Calculated properties

- Co3Hg2ZnZr3 (space group No. 38): PBEsol average distance from Hg to its 12 nearest neighbors 2.944 angstrom